## Mo self-diffusion along the coincidence interface of Mo(110) with TiN(001), 12:10 surface unit cells, twist angle 26.2°, in-plane strain in TiN of -1.9% and -4.1%
PBEsol results
remark: the same calculation in r2SCAN missed its lab check; an idealized interface
energy of formation of a Mo vacancy: 1.68 eV
E^f_SIA (Mo): 1.14 eV